Computed values

amorphous In-Ga-Zn oxide (In:Ga:Zn = 2:1:3), In atom (bonded to 5 O; 2.47 Å from the defect) at an O vacancy with two H 3.6 and 3.9 Å away (charge +2; as one H on metal and a hydroxyl; the missing O was bonded to 1 In and 3 Zn; the metals nearest to the vacant site are Zn at 1.7 Å, Zn at 2.2 Å, Zn at 2.2 Å, In at 2.5 Å and Zn at 3.0 Å) / r²SCAN (remark: not checked against measurements; a learned potential made the glass; without the cell's charged background, about 0.2 eV higher per unit of positive charge; with the core hole its sign may differ) / initial-state In 1s binding-energy shift (relative to its element's mean in the defect-free film) 0.20 eV / initial-state In 1s binding-energy shift (relative to the same atom without the defect) 0.18 eV
amorphous In-Zn oxide (In:Zn = 5:1), In atom (bonded to 6 O; 3.72 Å from the defect) at an O vacancy (charge 0; the missing O was bonded to 2 In and 1 Zn; nearest metals Zn at 1.7 Å, In at 2.1 Å, In at 2.5 Å, Zn at 2.7 Å and In at 3.0 Å) / r²SCAN (remark: not checked against measurements; a learned potential made the glass; it may ionize in a larger cell; with the core hole its sign may differ) / initial-state In 1s binding-energy shift (relative to its element's mean in the defect-free film) -0.07 eV / initial-state In 1s binding-energy shift (relative to the same atom without the defect) 0.03 eV